Computed values

| compound | system | theory | remark | binding energy E<sub>b</sub> of the carbon 1s level with respect to the vacuum level of the surface without adsorbates (calibrated to one measured line) [eV] |
|---|---|---|---|---|
| α-cristobalite SiO2(101) with 4.9 single silanols per nm² | C atom (in C7H9O2Si; bonded to 2 C and Si) of the adsorbed product of the step O-SiPh(OMe)2* + H2O → O-SiPh(OH)(OMe)* + MeOH (earlier: SiPh(OMe)3 binds at O-H and loses OMe as MeOH), coverage 0.61 per nm² | PBEsol ΔSCF on r2SCAN+rVV10 geometries | its lab check passed, but had no case like this; the product may have lower forms | 289.86 |